At the DFT (PBEsol) level, a (110)-oriented surface of Al2CuPtRu2 (#123) (film 4.3 angstroms in thickness) shows a work function Φ of 4.63 eV. According to DFT-LDA, a (11-20)-oriented surface of MoNbTi2C4 (#166) (film 6.1 angstroms in thickness) has a work function Φ of 3.99 eV.